Computed values

Crystal	Space group	Functional	Theoretical energy gap [eV]
Li2TiMoO6	R3	r2SCANh	4.44
NaBi4Mg2O4F9	I4/mmm	HSE06 hybrid DFT	4.46